{"formula": "PdSi", "sg": "Pnma", "case": "free-standing 1.68 nm thick (100) film, 24 atomic layers, both faces Si-terminated and cut 0.97 Å above the next Pd layer, 300 K, current along [010]", "xc": "r2SCAN", "remark": "not checked against measurements", "ballistic conductance per unit width [G₀/nm]": 8.63, "G_ballistic/A [×10¹⁵ S/m²]": 0.399, "specific ballistic conductance (G/A) divided by its bulk value": 0.812, "(σ/τ)/(σ/τ)_bulk at equal constant τ": 0.529}
{"formula": "bare β-Si3N4(0001)", "case": "Ga atom (bonded to 2 C, and to N of the surface) of intact adsorbed GaEt3, coverage 0.67 per nm²", "xc": "PBEsol ΔSCF on r2SCAN+rVV10 geometries", "remark": "not checked against measurements; the surface is metastable, as it has a lower form; partly dissociated, with a bond stretched by over 18%; at best metastable, as a reacted form is lower", "Ga 2p3/2 core-level binding-energy shift relative to Ga bonded to 3 C in gaseous GaEt3 [eV]": 0.49}
{"formula": "gaseous RuCl(NH2)", "case": "name: amidochlororuthenium", "xc": "binary-encounter-Bethe (BEB) theory on G0W0 levels//ωB97X-D3(BJ)", "remark": "not checked against measurements", "total electron impact ionisation cross-section at 10 eV [Å²]": 0.142, "total electron impact ionisation cross-section at 12 eV [Å²]": 0.920, "total electron impact ionisation cross-section at 15 eV [Å²]": 2.83, "total electron impact ionisation cross-section at 20 eV [Å²]": 5.71, "total electron impact ionisation cross-section at 30 eV [Å²]": 9.35, "total electron impact ionisation cross-section at 50 eV [Å²]": 12.1}
{"formula": "monoclinic HfO2", "sg": "P21/c", "case": "interstitial Ag, charge +2, spin 1/2, about Ci symmetry, nucleus: Hf with 7 O at 2.04 to 2.22 Å, 2.99 Å from the atom with the most spin, mean of 2 alike", "xc": "r2SCAN on HSE06 geometries", "Voronoi spin population of the atom [electrons]": -0.005}
{"formula": "hydroxylated w-ZnO(0001) with a bridging OH coverage of 5.6 nm⁻²", "case": "Cl atom (bonded to 2 Zn of the surface) of reacted TaCl5 (split into Cl4Ta (on O and Zn) and Cl (on Zn)), coverage 0.92 per nm²", "xc": "HSE06 ΔSCF on r2SCAN+rVV10 geometries", "remark": "not checked against measurements; the slab has an unscreened polarization field; other products may be lower", "core-level Cl 2p3/2 binding-energy shift relative to Cl bonded to Ta in gaseous TaCl5, a mean over 5 such atoms [eV]": -4.60}
{"formula": "non-crystalline Ga-Zn oxide of metal composition Ga:Zn = 1:2", "case": "Zn atom (bonded to 3 O; to 4 O without the defect; 1.84 Å from the defect) at an O vacancy (charge 0; the missing O was bonded to 1 Ga and 3 Zn; nearest metals Zn at 1.4 Å, Zn at 1.8 Å, Zn at 1.8 Å, Ga at 3.2 Å and Zn at 3.2 Å)", "xc": "HSE06 on r2SCAN geometries", "remark": "such values missed their lab check; a learned potential made the glass; includes a lasting rearrangement of the glass", "⁶⁷Zn quadrupolar coupling constant C_Q [MHz]": -16.0}
{"formula": "non-crystalline In-Ga oxide of metal composition In:Ga = 2:1", "case": "mean spectrum of 8 random O atoms, defect-free, quenched sample 5, 1 eV broadening, energy scale calibrated to ZnO's measured peak", "xc": "LAK with a full core hole on r2SCAN geometries", "remark": "not checked against measurements; a learned potential made the glass", "O K-edge absorption cross section at the 1st of 2 peaks [Mb]": 1.03, "O K-edge absorption cross section at the 2nd of 2 peaks [Mb]": 0.68}
{"formula": "non-crystalline SiO2 bearing 4.1 fluorine atoms per nm²", "case": "etch step (*O)SiF3 + FNO(g) → *ONO + SiF4(g) (FNO breaking the last Si-O back bond; once the site has reacted with 2 HF), at the Si that starts bonded to F at 1.56, F at 1.57, F at 1.57 and O at 1.60 Å, whose 1.60 Å bond breaks, 1.45 nm² cell", "xc": "r2SCAN+rVV10", "remark": "one edge is a state of the slab's back; one patch of a glass that a learned potential made; one site of one small amorphous model; the surface is metastable, as it has a lower form", "calculated energy gap Eg of the thin slab with its surface states prior to the reaction [eV]": 6.56, "calculated band gap Eg of the thin slab after reaction (surface states included, any gas-phase product removed) [eV]": 3.47}
{"formula": "AsGa", "case": "H-As pair (H_{i}–As_{Ga}), charge +1, C3v symmetry, local vibrational mode: the 2nd highest of 2, a bend or wag of H across its bond to As, 2-fold degenerate", "xc": "HSE06 at r2SCAN's lattice", "harmonic frequency calculated in the 64-atom host supercell with one k-point [cm-1]": 726}
{"formula": "MgO", "case": "vacancy-Be pair (V_{Mg}–Be_{Mg}), in the lowest form on its migration path", "xc": "PBEsol", "remark": "a rival form or path lies close; not checked against measurements", "relaxation volume in charge state -2 with the Fermi level at the valence band maximum [Å3]": 1.3, "relaxation volume at charge -2, Fermi level at the bottom of the conduction band [Å3]": -18.2}
{"formula": "otherwise H-covered Si(110)", "case": "band of the bend of GeH bonded to Ge and two Si (mixed with the wag of AsH2 bonded to Ge; 2 modes per cell) at the reacting site after the step AsH3(g) → AsH2* + H* (at two bonded surface atoms (bare Ge and bare Ge)), 1.3 nm² cell", "xc": "r2SCAN+rVV10", "remark": "the product may have lower forms", "position of the band's lowest-lying mode in the harmonic approximation [cm-1]": 576, "ν̃_harm of the band's highest-wavenumber component [cm-1]": 581}
{"formula": "the aqueous equilibrium [Hf(HPO4)(OH)4(H2O)]²⁻ + H3PO4 ⇌ [Hf(HPO4)(H2PO4)(OH)3(H2O)]²⁻ + H2O", "case": "ligand, in any protonation state: phosphate", "xc": "PBE0-D3(BJ)/SMD//B3LYP-D4 with 12 explicit outer waters", "remark": "not checked against measurements, and ωB97M-V/SMD's mean absolute error on binding constants is 2.5 log units", "log10 equilibrium constant (25 °C)": 5.9}
{"formula": "baddeleyite (O2Zr)", "case": "W at the Zr position (W_{Zr}), charge 0, spin 1, about C1 symmetry, nucleus: O with 1 W at 2.02 Å and 2 Zr at 2.07 to 2.18 Å, 2.02 Å from the atom with the most spin", "xc": "DD-PBE0 on HSE06 geometries", "¹⁷O hyperfine coupling (Axx + Ayy + Azz)/3 [MHz]": -0.39, "anisotropic part b of the ¹⁷O hyperfine interaction (A∥ = a_iso + 2b) [MHz]": -2.11, "oxygen-17 quadrupole coupling constant (QCC) [MHz]": -2.17, "Voronoi spin population of the atom [electrons]": 0.055}
{"formula": "SiH3N(CH3)2* → N(CH3)2* + SiH3* step on a mixed Ni/Si-terminated NiSi(111) slab carrying 1.3 co-adsorbed iPr-amd per nm²", "case": "1.54 nm² cell, iPr-amd: N,N'-diisopropylacetamidinate", "xc": "RPBE//rev-vdW-DF2", "remark": "only an estimate, as no saddle converged", "TS energy vs. gas-phase reactant [eV]": 1.35}
{"formula": "F⁻-induced Si-Ge bond rupture with NH4⁺ present in the SiH3-GeH3 cluster model of SiGe in aqueous media", "case": "3 further explicit waters, etchant at 1 mol/L, its parts already together, associative path", "xc": "r2SCAN-D4/SMD//B3LYP-D4", "remark": "this method missed its lab check", "relative Gibbs energy of the post-reaction complex (25 °C, separated reactants as zero) [kJ mol⁻¹]": -13.4}
{"formula": "Si dangling bond (back-bonded to two Ge and one O) near the HfO2/SiO2/Si0.75Ge0.25(001) interface with Si0.75Ge0.25 strained to Si", "case": "0.4 Å into the Si0.75Ge0.25 from interface 4, the lower (001) face of Si0.75Ge0.25 against SiO2, total charge +1, reaction: Si-H → bare Si + H on a nearby anion", "xc": "HISS", "remark": "one path at one site in one model; the products have a lower arrangement; the same calculation in HSE06 missed its lab check", "FS energy w.r.t. neutral passivated site + h⁺ at E_VBM(Si0.75Ge0.25) [eV]": 2.35}
{"formula": "Ti-on-W substitutional defect in unsupported monolayer 2H-WSe2 subjected to 2% equibiaxial compression", "xc": "dielectric-dependent range-separated hybrid r2SCAN", "remark": "such values missed their lab check", "donor level (+1/0) above Ev [eV]": 0.18, "donor level (+1/0) below Ec [eV]": 2.48, "Fermi-level position of the +1/0 charge-state transition, with the vacuum level as zero [eV]": -5.52, "acceptor level (0/-1) above Ev [eV]": 1.01, "acceptor level (0/-1) below Ec [eV]": 1.66, "Fermi-level position of the 0/-1 charge-state transition, with the vacuum level as zero [eV]": -4.69}
{"formula": "Cu on a Ni site at the Σ5 (210)[001] symmetric tilt grain boundary of CaF2-type NiSi2", "case": "substituting on the most compressed Ni site, one solute atom per 1.30 nm²", "xc": "r2SCAN", "remark": "not checked against measurements", "impurity segregation energy with respect to a substitutional lattice site in bulk NiSi2 (negative if bound) [eV]": -0.28}
{"formula": "Si dangling bond (backed by three O) with added F near the interface of SiO2 on Si0.75Ge0.25(001) strained to Si", "case": "3.6 Å into the amorphous SiO2 from interface 2", "xc": "r2SCAN", "remark": "one site in one model; the site was built around H, so may be tight; a lower structure may be missing; not checked against measurements", "Eb,F (positive if bound) w.r.t. interstitial F 5.3 Å into amorphous SiO2 at EF = EV(Si0.75Ge0.25) [eV]": 3.86, "energy gained by binding F, relative to interstitial F 5.3 Å into a-SiO2, for EF at the centre of the Si0.75Ge0.25 gap [eV]": 3.58, "Eb (>0 bound) vs. interstitial F at 5.3 Å in a-SiO2, EF = E_CBM(Si0.75Ge0.25) [eV]": 3.29}
{"formula": "non-crystalline Ga-Zn oxide of metal composition Ga:Zn = 1:5", "case": "Zn atom (bonded to 3 O and 1 H; to 4 O without the defect; 1.85 Å from the defect) at an O vacancy holding one H (charge +1; as H on metal; the missing O was bonded to 4 Zn; nearest metals Zn at 1.8 Å, Zn at 1.9 Å, Zn at 2.6 Å, Zn at 2.7 Å and Zn at 3.1 Å)", "xc": "HSE06 on r2SCAN geometries", "remark": "such values missed their lab check; a learned potential made the glass", "⁶⁷Zn quadrupolar coupling constant C_Q [MHz]": -21.6}
{"formula": "step Rh(acac)(CO)2* → Rh(acac)(CO)* + CO* on an Rh(211) slab carrying 7.9 preadsorbed NH per nm²", "case": "1.78 nm² cell, acac: acetylacetonate", "xc": "harmonic transition-state theory on r2SCAN+rVV10//rev-vdW-DF2", "remark": "the same calculation in rev-vdW-DF2 missed its lab check on clean surfaces' barriers; the barrier may be too high, as the path starts above the reactants' lowest state; the layer rearranges into a higher form than its reference, and a lower one may exist; the slab's lower magnetic state isn't used; may be too fast, as any rise to the separated fragments isn't counted", "log10 k_fwd (s⁻¹) at 200 °C": 9.7, "log10 k_fwd (s⁻¹) at 300 °C": 10.3, "log10 k_fwd (s⁻¹) at 400 °C": 10.7, "log10 of the reactive uptake coefficient at 300 °C, excluding site blocking by the layer": 0.0}
{"formula": "the reaction CCH2CHCC* + O* → CCHCHCC* + OH* on Ir(100)", "xc": "optB88-vdW//rev-vdW-DF2", "remark": "the same calculation in rev-vdW-DF2 missed its lab check", "barrier height from the separately adsorbed reactants [eV]": 1.26}
{"formula": "an O vacancy with 2 N in place of 2 O beside it near the interface of orthorhombic HfO2(100) on amorphous SiO2", "case": "0.3 Å into the orthorhombic HfO2 from interface 1", "xc": "HSE06", "remark": "one site in one model", "net spin polarization N↑ − N↓ in charge state +3 [Bohr magnetons]": 1, "Hirshfeld spin population of the most spin-polarized atom, N, charge state +3 [Bohr magnetons]": 0.56}
{"formula": "Sb_5 cluster on a 1T-SnS2 monolayer", "case": "lowest form found, unreacted with the surface", "xc": "rev-vdW-DF2", "remark": "the same calculation in r2SCAN+rVV10 missed its lab check", "Eb/n relative to isolated adatoms (positive = attractive) [eV]": 1.06, "E_(N−1) + E1 − EN (adsorbed clusters and isolated adatom) [eV]": 1.09, "binding energy per atom relative to free atoms (positive = bound) [eV]": 2.56, "binding energy relative to separate adsorbed clusters of 3 and 2 atoms (positive if bound) [eV]": 1.74}
{"formula": "a Ge dangling bond (backed by three Ge) near the interface of GeO2 on Ge(001)", "case": "1.5 Å into the Ge from interface 2, total charge 0, reaction: Ge-H + H2O → Ge-OH + H2", "xc": "HISS + transition-state theory with a kT/h prefactor", "remark": "one path at one site in one model; the products have a lower arrangement; not checked against measurements", "base-10 logarithm of the reverse rate constant (s⁻¹) including zero-point energy at 125 °C": -9.0, "base-10 logarithm of the reverse rate constant (s⁻¹) including zero-point energy at 400 °C": 0.2}
{"formula": "non-crystalline In-Zn oxide of metal composition In:Zn = 2:1", "case": "In atom (bonded to 5 O; 3.17 Å from the defect) at an O vacancy holding two H (charge 0; as two H on metals; the missing O was bonded to 3 In and 1 Zn; nearest metals In at 2.0 Å, In at 2.1 Å, In at 2.4 Å, Zn at 2.7 Å and In at 3.3 Å)", "xc": "r2SCAN", "remark": "not checked against measurements; a learned potential made the glass; with the core hole its sign may differ", "In 1s binding energy shift in the initial-state approximation, relative to the In mean in the pristine film [eV]": -0.09, "initial-state In 1s core-level shift (CLS) from the same atom's binding energy in the pristine structure [eV]": -0.10}
{"formula": "single B atom inserted into amorphous Ru50Ta50", "case": "mean over cells, without zero-point energy", "xc": "RPBE on rescaled r2SCAN geometries", "remark": "not checked against measurements; a learned potential made the glass", "per-atom solution energy at the ground-state site, relative to α-rhombohedral boron [eV]": -1.23}
{"formula": "H_O in a-InSbO (In:Sb = 5:1)", "case": "mean over sites", "xc": "DD-PBE0 + transition-state theory with r2SCAN prefactors", "remark": "a learned potential made the glass; not checked against measurements; in r2SCAN it would probably ionise first at some sites", "log10 of the jump rate in Hz at 100 °C, lowest-barrier H hop between metal neighbours, charge state +1": -9.7, "log10 of the jump rate in Hz at 250 °C, lowest-barrier H hop between metal neighbours, charge state +1": -3.0, "log10 of the jump rate in Hz at 400 °C, lowest-barrier H hop between metal neighbours, charge state +1": 0.7}
{"formula": "S at an O vacancy near the interface of SiO2 with the polar faces of 4H-SiC", "case": "0.7 Å into the amorphous SiO2 from interface 2, the C face, (000-1), of 4H-SiC against SiO2", "xc": "HSE06", "remark": "one site in one model", "net spin polarization N↑ − N↓ in charge state 0 [Bohr magnetons]": 0.00, "d_min of the S atom (bond to C, q = 0) [Å]": 1.814, "IAO charge on the sulfur atom (q = 0) [e]": -0.13}
{"formula": "O vacancy with added H near the interface of amorphous Al2O3 on SnO(001)", "case": "1.1 Å into the amorphous Al2O3 from interface 1", "xc": "HSE06+D3(BJ)", "remark": "one site in one model; shallow levels aren't counted; a nearby site is lower; a lower state of another sort isn't counted", "stable charge state q for EF anywhere in the SnO band gap [e]": 1}
{"formula": "non-crystalline In-Ga oxide of metal composition In:Ga = 1:5", "case": "O atom (bonded to 2 In and 1 Ga; 3.55 Å from the defect) at interstitial H (charge +1; as a hydroxyl; nearest metals Ga at 2.4 Å, In at 2.6 Å, Ga at 2.7 Å, Ga at 2.9 Å and Ga at 3.0 Å)", "xc": "r2SCAN", "remark": "such values missed their lab check; a learned potential made the glass", "NQCC C_Q for ¹⁷O [MHz]": 4.49, "electric-field-gradient (EFG) asymmetry η": 0.75}
{"formula": "tetragonal O3SrTi", "case": "Tc at the Ti position (Tc_{Ti}), charge +1, spin 1, about C1 symmetry, nucleus: Ti with 6 O at 1.89 to 2.01 Å, 3.91 Å from the atom with the most spin", "xc": "r2SCAN on HSE06 geometries", "remark": "not checked against measurements; some of the distortion may be the host's own", "e²qQ/h of ⁴⁷Ti [MHz]": -4.08}